compound & symmetry & system & functional & remark & calculated E_g [eV] & observed \\
\hline
Cd3OSi & Imma, No. 74 & - & hybrid DFT (HSE06) & - & 0.00 & - \\
β-niobium subcarbide & - & -2% uniaxial strain along [11-20] & DFT-LDA & - & 0.00 & unstrained NbC0.5 (alloy, orthorhombic): band gap 0 eV (a metal, no gap) \\
Mo6PtNi2 & P-3m1 & - & DFT (r2SCAN) & - & 0.00 & - \\
BePb3S2Se2 & R3m, No. 160 & - & PBE0 & - & 2.06 & - \\
MgPb2S4Zn & Pm, No. 6 & - & hybrid DFT (HSE06) & - & 2.48 & - \\
Al3GaLa2Pd4 & P-4m2, No. 115 & -3.6% uniaxial strain along [001] & hybrid DFT (HSE06) & - & 0.00 & - \\
WMn2AlB4 & Pmmm & - & BEEF-vdW & - & 0.00 & - \\
C7H3F2P & P21/m & - & r2SCAN+D3(BJ) & - & 2.77 & - \\
KMgBiCl6 & P312 & at 3 GPa & hybrid DFT (HSE06) & - & 4.95 & - \\
niobium tetratelluride & P4/mcc, No. 124 & +1.5% biaxial strain in the (100) plane & hybrid DFT (HSE06) & - & 0.00 & unstrained NbTe4 (P4/mcc): band gap 0 eV (metallic, no gap) \\
Ga2La3Zn2 & C2/m, No. 12 & - & DFT (PBEsol) & - & 0.00 & - \\
Al5Ga3N8 & P1, No. 1 & P1 order with 50% unlike pairs & r2SCAN+D3(BJ) & - & 3.96 & - \\
B2 NiTi & Pm-3m, No. 221 & at 16 GPa & r2SCAN-L & - & 0.00 & NiTi (austenite, Pm-3m) at ambient pressure: band gap 0 eV (metallic, no gap) \\
Cu6Pd2SbSn3 & Pmm2, No. 25 & - & hybrid DFT (HSE06) & - & 0.00 & - \\
Al4As4GaN & Imm2, No. 44 & - & hybrid DFT (HSE06) & - & 0.54 & - \\
As3B4GaPSb & P1, No. 1 & at 12 GPa & hybrid DFT (HSE06) & - & 1.44 & - \\
MgMnRh2 & Fm-3m, No. 225 & - & HSE12 & not the ground state & 0.00 & - \\
Ba2GeHfO6 & P4/mmm, No. 123 & - & DFT (PBEsol) & - & 2.89 & - \\
Ag3NbS2Se2 & Cmm2 & - & hybrid DFT (HSE06) & - & 2.37 & - \\
Cs2ScSe4Y & P-3m1, No. 164 & - & DD-PBE0 & - & 2.60 & - \\
Ba3Cu4O8Sr & Cm, No. 8 & +3% biaxial strain in the (010) plane, other dimensions held & PBEsol+D3(BJ) & - & 0.00 & - \\
Ni3Rh3Al2 & Pmmm & - & DFT (PBEsol) & - & 0.00 & - \\
Co2Ge4Ni2Ti3Zr & Pm, No. 6 & at 4.5 GPa & SOGGA11 & - & 0.00 & - \\
bismuth oxide iodide & - & two-dimensional crystal, +0.75% biaxial strain in its plane & DFT (r2SCAN) & - & 1.83 & - \\